Simulation summary

amorphous In-Zn oxide (In:Zn = 1:2), H atom (neighbours Zn at 1.66 Å (which has 3 O), Zn at 1.82 Å (3 O), Zn at 2.21 Å (3 O); nearest O at 2.81 and 2.91 Å) at an O vacancy holding one H (charge +1; as H on metal; the missing O was bonded to 4 Zn; nearest metals Zn at 1.8 Å, Zn at 1.8 Å, Zn at 2.0 Å, Zn at 2.4 Å and Zn at 3.1 Å) by r2SCAN (remark: such values missed their lab check, which had only other elements; a learned potential made the glass) → ²H C_Q 0.053 MHz, asymmetry parameter η of the electric field gradient tensor 0.40
a-InZnO (In:Zn = 1:5), H atom (neighbours Zn at 1.68 Å (which has 3 O), In at 2.21 Å (5 O); nearest O at 2.59 and 2.86 Å) at an O vacancy holding one H (charge +1; as H on metal; the missing O was bonded to 2 In and 2 Zn; nearest metals Zn at 1.9 Å, In at 2.2 Å, In at 2.4 Å, Zn at 2.7 Å and Zn at 3.6 Å) by HSE06 on r2SCAN geometries (remark: such values missed their lab check, which had only other elements; a learned potential made the glass) → ²H C_Q 0.051 MHz, asymmetry parameter η of the electric field gradient tensor 0.31